* Sc-Zr-Ru-Cu compound ScZrRuCu [P4/nmm]: r²SCAN volume 17.1 Å³ per atom
* Y-Th compound YTh2 [P6/mmm], (10-11) surface: r²SCAN surface energy 1.19 J/m²
* Ti6PdAu [F4132]: r²SCAN density 7.53 g/cm³, energy above competing phases -1 meV/atom, cohesive energy 4.82 eV/atom, states at Fermi level 0.89 per eV per atom
* copper vanadium oxide CuV2O6 [C2/c]: r2SCAN+U bulk modulus 48 GPa